With B3LYP-D4/C-PCM with no outer waters, we obtain for the [AuBr(H2O)3]2+ cation in aqueous media (sq. planar, 2S + 1 = 1) a length of the O–H bond to the most positive H atom of 0.982 Å, a ZPVE of 208.6 kJ mol⁻¹ and a coordination number of Au of 4.

With RPBE-D3//r²SCAN+rVV10, we obtain for SiMe3Cl adsorbed on amorphous SiO2 with 2.1 OSiMe3 and 2.1 OH per nm² (coverage 0.69 per nm², intact) (remark: not checked against measurements; one small patch, and a learned potential made the glass) an adsorption energy, negative when adsorption is favourable of -0.49 eV.

With B2GP-PLYP-D3(BJ)//ωB97X-D3(BJ), we obtain for gaseous LuI3 (name: lutetium triiodide) (remark: not checked against measurements; probably a little low, as the bonds to iodine come out too short) an electron affinity (vertical) of 1.50 eV and a first VDE of the corresponding monoanion of 1.74 eV.

Calculations on CsCl-type RuAl(110) roughened by a compact island of about half a monolayer of its own atoms (surface area per cell: 101 Å²) with r²SCAN + Boltzmann transport (remark: this method missed its lab check on pure metals) yield a fraction of drift momentum lost in surface scattering, 1 - p (0 if specular) of 0.747, a current-direction-averaged slope of film resistivity versus inverse thickness per surface, thick-film limit of 8.15 μΩ cm nm, a resistivity increase due to surface scattering times film thickness, per surface, for thick films carrying current along [001] of 4.12 μΩ cm nm and a resistivity increase due to surface scattering times film thickness, per surface, for thick films carrying current along [1-10] of 12.17 μΩ cm nm.